DFT results

r2SCAN with HSE06 band edges predicts that phosphorus on the aluminum site in tetragonal ordered Ga₀.₅Al₀.₅P (P4̄m2, tetragonal) has a zero phonon line (hole capture at charge +1) of 1.16 eV, a relaxation energy (hole capture at charge +1) of 0.28 eV, a mean phonon energy (hole capture at charge +1) of 38 meV, a lower bound on the Huang Rhys factor (hole capture at charge +1) of 7.3, a classical barrier to nonradiative capture (hole capture at charge +1) of 0.70 eV and an emission peak if radiative (hole capture at charge +1) of 0.88 eV.